{"compound": "AuInNCl", "space_group": "R3m", "method": "optB88-vdW", "volume [Å^3/atom]": 18}
{"compound": "NbWTe4 (niobium tungsten telluride)", "space_group": "P-6m2", "method": "SevenNet-l3i5 (machine-learned potential)", "remark": "doubtful: it includes the strain energy of another functional's geometry", "formation energy per atom [eV atom⁻¹]": -0.3}
{"compound": "CdInAlO4 (cadmium indium aluminum oxide)", "space_group": "R3m", "system": "under uniaxial strain of -1.5% in the [0001] direction, other dimensions fixed", "method": "DFT-PBEsol", "remark": "without LO-TO splitting", "highest optical phonon frequency at Γ [cm^-1]": 700}
{"compound": "FePt2Ni intermetallic", "space_group": "P4/mmm", "expt.": "a = 3.871, c = 3.635 Å (ferronickelplatinum), density 15.39 g/cm³ (ferronickelplatinum, calculated from X-ray cell)", "method": "DFT-PBE", "a [Å]": 3.865, "unit cell dimension c [Å]": 3.683, "density ρ [g/cm^3]": 15.24, "average nearest-neighbor distance [Å]": 2.669}
{"compound": "Ti2RhAl intermetallic", "space_group": "P4/mmm", "method": "MACE-MPA-0 (machine-learned potential)", "remark": "doubtful: it relaxed to a cell whose proportions differ from the given one's by over 8%; without LO-TO splitting", "highest optical phonon frequency at Γ [cm^-1]": 342}
{"compound": "BiScO3 (bismuth scandium oxide)", "space_group": "P3m1", "method": "DFT (LDA)", "formation energy per atom [eV atom⁻¹]": -2.5}
{"compound": "ordered Cd0.5Zn0.5S0.5Se0.5", "space_group": "P3m1", "method": "RPBE", "remark": "without LO-TO splitting", "highest optical phonon frequency at Γ [cm^-1]": 268}
{"compound": "Sn2PbSi (tin lead silicide)", "space_group": "P-4m2", "method": "DFT-PBEsol", "C33 [GPa]": 65.56, "C44 [GPa]": 25.88, "ν_H": 0.300, "longitudinal wave velocity of the polycrystalline aggregate [km/s]": 3.427, "shear sound speed (polycrystalline) [km/s]": 1.833, "elastic-constant Debye temperature T_D [K]": 191.9}
{"compound": "B2 MgEr", "method": "LDA (VWN)", "magnetic moment [Bohr magnetons per atom]": 1.1}
{"compound": "LaBiAl2O6", "space_group": "R32", "method": "DFT-PBE", "volume [Å^3/atom]": 11}
{"compound": "Al3NPAs", "space_group": "P3m1", "method": "PET-OMAD-S (machine-learned potential)", "volume [Å^3/atom]": 18}
{"compound": "Zn2SSe", "space_group": "P-4m2", "system": "-1% biaxial strain in the (001) plane", "method": "DFT-PBE", "remark": "without LO-TO splitting", "highest optical phonon frequency at Γ [cm^-1]": 274}